Calculated properties

BiSbTe3, atomically thin sheet by HSE06 hybrid DFT (remark: doubtful) -> conduction band minimum below the vacuum level 4.4 eV
Sb3InSe2Te4, atomically thin sheet, +1.5% in-plane uniaxial strain perpendicular to the shortest lattice vector, other dimensions fixed by DFT-LDA (remark: doubtful) -> conduction band minimum below the vacuum level 4.8 eV
Sn3Se5Te, atomically thin sheet by vdW-DF-cx (remark: doubtful) -> conduction band minimum below the vacuum level 5.3 eV
In2SbCl, atomically thin sheet by HSE06 hybrid DFT (remark: doubtful) -> conduction band minimum below the vacuum level 3.8 eV